Within r²SCAN, Ni6Zn5Si [Immm, no. 71] is found to have a product of resistivity and electron mean free path along the least favourable axis of 15.8 ×10⁻¹⁶ Ω m².

Within r²SCAN, NiIn3 [Cmcm, no. 63] is found to have a product of resistivity and electron mean free path along the least favourable axis of 18.8 ×10⁻¹⁶ Ω m².

YSc2Cu4Ge4 [Immm, no. 71] was studied in r²SCAN, where its product of resistivity and electron mean free path along the least favourable axis equals 46.2 ×10⁻¹⁶ Ω m².

Within r²SCAN, Ca2Au3Al4Si [P-4m2, no. 115] is found to have a product of resistivity and electron mean free path along the least favourable axis of 24.7 ×10⁻¹⁶ Ω m².

NiPd2Pt5 [I4/mmm, no. 139] was studied in r²SCAN, where its product of resistivity and electron mean free path along the least favourable axis equals 10.3 ×10⁻¹⁶ Ω m² and its spin polarization P of the electric current equals 3 %.

La4Ni2Rh [Fdd2, no. 43] was studied in r²SCAN, where its product of resistivity and electron mean free path along the least favourable axis equals 31.7 ×10⁻¹⁶ Ω m².

Within r²SCAN, RhIr2Te6 [C2/m, no. 12] is found to have a product of resistivity and electron mean free path along the least favourable axis of 120 ×10⁻¹⁶ Ω m².

NbNiTe2 [P21/c, no. 14] was studied in r2SCAN+rVV10, where its product of resistivity and electron mean free path along the least favourable axis equals 82.1 ×10⁻¹⁶ Ω m².

Within r²SCAN, ordered Zr0.5Ti0.5Si [P21/m, no. 11] is found to have a product of resistivity and electron mean free path along the least favourable axis of 34.0 ×10⁻¹⁶ Ω m².

Within r2SCAN+rVV10, AuAlTe [C2/m, no. 12] is found to have a product of resistivity and electron mean free path along the least favourable axis of 144 ×10⁻¹⁶ Ω m².

Within r²SCAN, Ba2Sr6Ca [C2/m, no. 12] is found to have a product of resistivity and electron mean free path along the least favourable axis of 102 ×10⁻¹⁶ Ω m² and a spin polarization P of the electric current of 19 %.

LuNiAl [P-62m, no. 189] was studied in r²SCAN, where its product of resistivity and electron mean free path along the least favourable axis equals 17.6 ×10⁻¹⁶ Ω m².

Within r²SCAN, LiPd6Si4 [P-6m2, no. 187] is found to have a product of resistivity and electron mean free path along the least favourable axis of 27.9 ×10⁻¹⁶ Ω m².

Within r²SCAN, MnAlGe [Pnma, no. 62] is found to have a product of resistivity and electron mean free path along the least favourable axis of 29.2 ×10⁻¹⁶ Ω m².

Within r²SCAN, TiNi12Ga3 [P4/mmm, no. 123] is found to have a product of resistivity and electron mean free path along the least favourable axis of 28.1 ×10⁻¹⁶ Ω m² and a spin polarization P of the electric current of 5 %.

YPdP [P63/mmc] was studied in r²SCAN, where its product of resistivity and electron mean free path along the least favourable axis equals 35.0 ×10⁻¹⁶ Ω m².

Within r²SCAN, CaAg5In2 [Immm, no. 71] is found to have a product of resistivity and electron mean free path along the least favourable axis of 14.2 ×10⁻¹⁶ Ω m².

Within r²SCAN, NiRh6Ga5 [Immm, no. 71] is found to have a product of resistivity and electron mean free path along the least favourable axis of 44.3 ×10⁻¹⁶ Ω m².

Ac2C2I [C2/c, no. 15] was studied in r2SCAN+rVV10, where its product of resistivity and electron mean free path along the least favourable axis equals 351 ×10⁻¹⁶ Ω m².

Within r²SCAN, SrNi2Ga3 [Cmcm, no. 63] is found to have a product of resistivity and electron mean free path along the least favourable axis of 21.0 ×10⁻¹⁶ Ω m².

Within r2SCAN+rVV10, LaAuSb [P3m1, no. 156] is found to have a product of resistivity and electron mean free path along the least favourable axis of 23.8 ×10⁻¹⁶ Ω m².

Within r²SCAN, Nb3Mn2Ga3 [Immm, no. 71] is found to have a product of resistivity and electron mean free path along the least favourable axis of 70.7 ×10⁻¹⁶ Ω m².

Within r²SCAN, Mg6Rh5Zn [Immm, no. 71] is found to have a product of resistivity and electron mean free path along the least favourable axis of 15.5 ×10⁻¹⁶ Ω m².

Y2Pd9Sn [P4/mmm, no. 123] was studied in r²SCAN, where its product of resistivity and electron mean free path along the least favourable axis equals 25.3 ×10⁻¹⁶ Ω m².